{"compound": "W3Ru3Cd", "space_group": "Pm", "method": "r2SCAN", "ΔEf [eV/atom]": 0.06}
{"compound": "Sc3GaO6", "space_group": "Ia-3", "method": "r²SCAN+U", "ΔEf [eV/atom]": -3.46}
{"compound": "monoclinic gallium sesquitelluride (Ga₂Te₃)", "space_group": "P2₁/c", "method": "r2SCAN", "ΔEf [eV/atom]": -0.40, "measured": "Ga2Te3 (F-43m): formation enthalpy = -199 kJ/mol, or -0.4125 eV/atom (298 K, calorimetry)"}
{"compound": "tetragonal ScBP₂", "space_group": "I-42d", "method": "r2SCAN", "ΔEf [eV/atom]": -0.64}
{"compound": "monoclinic Mg₂Sc₂Te₅", "space_group": "C2/m", "method": "r²SCAN+rVV10", "ΔEf [eV/atom]": -1.23}
{"compound": "monoclinic Nd₂TiVO₆", "space_group": "P2₁/c", "method": "r2SCAN", "ΔEf [eV/atom]": -3.40}
{"compound": "orthorhombic Mn₄Pd₃Zn", "space_group": "Pmmm", "method": "r2SCAN", "ΔEf [eV/atom]": -0.39}
{"compound": "monoclinic ZrRuP₂", "space_group": "C2/m", "method": "r²SCAN+rVV10", "ΔEf [eV/atom]": -0.83}
{"compound": "hexagonal Mn₂Te₂Se", "space_group": "P6₃/mmc", "method": "r²SCAN+rVV10", "ΔEf [eV/atom]": -0.54}
{"compound": "monoclinic Bi₂ZnZrO₆", "space_group": "Cc", "method": "r²SCAN+rVV10", "ΔEf [eV/atom]": -2.05}
{"compound": "TiO2", "space_group": "P-31m", "system": "no spin", "method": "r²SCAN+U", "ΔEf [eV/atom]": -3.21, "measured": "TiO2 (phase not stated): formation enthalpy = -944.7 kJ/mol (298 K)"}
{"compound": "NiRh2Sb3", "space_group": "P21/m", "method": "r²SCAN+rVV10", "ΔEf [eV/atom]": -0.44}
{"compound": "MgCoSb2", "space_group": "R-3m", "method": "r²SCAN+rVV10", "ΔEf [eV/atom]": -0.03}
{"compound": "orthorhombic ZnPd₂SiO₅", "space_group": "P222₁", "system": "spin polarization neglected", "method": "r2SCAN", "ΔEf [eV/atom]": -1.59}
{"compound": "cubic CsEu₂F₇", "space_group": "Fd-3m", "method": "r²SCAN+rVV10", "ΔEf [eV/atom]": -3.86}
{"compound": "hexagonal LuCuO₃", "space_group": "P6₃cm", "method": "r²SCAN+U", "ΔEf [eV/atom]": -2.25}
{"compound": "FeCo2Os", "space_group": "Cmcm", "method": "PBEsol", "ΔEf [eV/atom]": 0.04}
{"compound": "monoclinic CoSb₂Te₅", "space_group": "C2/m", "method": "r²SCAN+rVV10", "ΔEf [eV/atom]": -0.10}
{"compound": "CaPtGa2O5", "space_group": "P21/m", "method": "r2SCAN", "ΔEf [eV/atom]": -1.89}
{"compound": "monoclinic Ni₇Fe₁₀O₂₄", "space_group": "C2/m", "method": "r2SCAN", "ΔEf [eV/atom]": -1.47}
{"compound": "orthorhombic Y₃ScSi₃", "space_group": "Pnma", "method": "r2SCAN", "ΔEf [eV/atom]": -0.81}
{"compound": "monoclinic Ti₆Ge", "space_group": "P2₁/m", "method": "r2SCAN", "ΔEf [eV/atom]": -0.24}
{"compound": "ScInSe3", "space_group": "R-3m", "method": "r²SCAN+rVV10", "ΔEf [eV/atom]": -1.28}
{"compound": "triclinic Ba₂SnMo₂N₄", "space_group": "P-1", "method": "r2SCAN", "ΔEf [eV/atom]": -0.71}